Simulation summary

a single Pd adatom at an A step (with a square microfacet) of Ti(0001) was studied in DFT-PBEsol (remark: the same calculation in r2SCAN+rVV10 missed its lab check on barriers; the program warned about an electronic state), where its step-descent barrier by exchange, from the upper step edge equals 0.489 eV and its E_ES (exchange), descent saddle relative to terrace saddle equals 0.342 eV.
Within RPBE, a single Pt adatom at an A step (with a square microfacet) of Co(0001) (remark: the same calculation in r2SCAN+rVV10 missed its lab check on barriers; a lower route may have been missed) is found to have a step-descent barrier by exchange, from the upper step edge of 0.304 eV.
Ir/Ir(111), single adatom at a B-type step with alternating Ir and Ni edge atoms was studied in r²SCAN+rVV10 (remark: this method missed its lab check on barriers; the adatom is metastable, as it's lower once it enters or rearranges the surface; the slab's magnetism may be an artefact; the added element's arrangement is assumed), where its step-descent barrier by exchange, from the upper step edge equals 0.507 eV and its E_ES (exchange), descent saddle relative to terrace saddle equals -0.087 eV.